{"formula": "Ti₃ZnAl₂", "sg": "P4/mmm", "case": "Pb_Al, 1 in 18", "xc": "r2SCAN-L", "remark": "doubtful: it includes the strain energy of another functional's geometry", "substitutional energy [eV]": 1.44}
{"formula": "TaPt₁₂In₃", "sg": "P4/mmm", "case": "Zn_In (site 1 of 2), 1 in 6", "xc": "MACE-MPA-0 (machine-learned potential)", "substitutional energy [eV]": 0.30}
{"formula": "Ti₃MoGa₂", "sg": "P4/mmm", "case": "(110) face, 9.0 Å film", "xc": "HSE", "near-Fermi-level density of states (DOS, window half-width ≈ 0.2 eV) [states/eV per atom]": 0.593}
{"formula": "Li₂BaMg₂Si₂", "sg": "R3̄m", "xc": "r2SCAN+SOC", "near-Fermi-level density of states (DOS, window half-width ≈ 0.4 eV) [states/eV per atom]": 0.111}
{"formula": "MoRuGe", "sg": "P-6m2", "case": "(11-20) surface, 6.3 Å film", "xc": "HSEsol+SOC", "near-Fermi-level density of states (DOS, window half-width ≈ 0.2 eV) [states/eV per atom]": 0.513}
{"formula": "InAlS₂Se", "sg": "Cmc2₁", "case": "isolated sheet, 1 layer", "xc": "HSE12", "E_vac − E_VBM [eV]": 7.57}
{"formula": "InGa₂As₃", "sg": "Pmm2", "case": "Va_Ga⁰ (site 2 of 3), 24-atom cell, from the pure elements", "xc": "PET-MAD-S 1.6+D3(BJ) (machine-learned potential)", "defect formation enthalpy ΔHf [eV]": 3.63}
{"formula": "Hg₃CdTe₄", "sg": "Pc", "xc": "PET-MAD-S 1.6+D3(BJ) (machine-learned potential)", "ΔHf [eV per atom]": -0.28}
{"formula": "PdZn₅", "sg": "Amm2", "xc": "r2SCAN+rVV10", "V/N [Å^3/atom]": 13.7}
{"formula": "HfIr5Al4", "sg": "P4/mmm", "case": "(110) surface, 8.4 Å film", "xc": "GGA-PBEsol", "near-Fermi-level density of states (DOS, window half-width ≈ 0.2 eV) [states/eV per atom]": 0.608}
{"formula": "Mg₂SnZnO₄", "sg": "Pm", "case": "Zn_Mg⁰ (site 1 of 2), 32-atom cell", "xc": "HSE", "theoretical largest gap near EF [eV]": 2.103, "theoretical occupied-unoccupied gap [eV]": 2.103}
{"formula": "In3Cu2Co2Sb3", "sg": "P3m1", "case": "(11-20) surface, 6.2 Å film", "xc": "BEEF-vdW", "near-Fermi-level density of states (DOS, window half-width ≈ 0.2 eV) [states/eV per atom]": 0.485}
{"formula": "La₃Co₂Si₂N₃", "sg": "I4/mmm", "case": "(100) face, 5.7 Å film", "xc": "GGA-PBEsol", "near-Fermi-level density of states (DOS, window half-width ≈ 0.2 eV) [states/eV per atom]": 0.603}
{"formula": "NbWMoCo₅", "sg": "Amm2", "case": "Va_Co⁰ (site 1 of 3), 32-atom cell, from the pure elements", "xc": "GGA-PBEsol", "defect formation enthalpy ΔHf [eV]": 1.20}
{"formula": "TaMo₃Se₆Te₂", "sg": "P1", "case": "Moᵢ⁰, 24-atom cell, from the pure elements", "xc": "rVV10", "remark": "doubtful: the cells may differ in a second way, such as a distortion that only some of them made, so their differences needn't come from the stated change", "defect formation enthalpy ΔHf [eV]": 1.85}
{"formula": "RuIr₄", "sg": "R3̄m", "xc": "PET-OMAD-S (machine-learned potential)", "ΔHf [eV per atom]": 0.00}